Computed values

crystal & functional & remark & transition-state Mo–H bond length for the bond being broken [Å] & H···H distance in the TS, forming bond [Å] & imaginary frequency of the transition state (magnitude, rigid slab) [cm^-1] & Bader charge on the adsorbate in the transition state (net) [e] & ΔE$_{ZPE}$‡ for the forward reaction [eV] \\
\hline
the reaction MoH2Cp2* + H* → MoHCp2* + H2* on Mo(111) & rev-vdW-DF2 & the barrier may be far too high, as the path may not begin at the reactant's lowest pose & 2.52 & 0.93 & 56 & -1.43 & -0.08 \\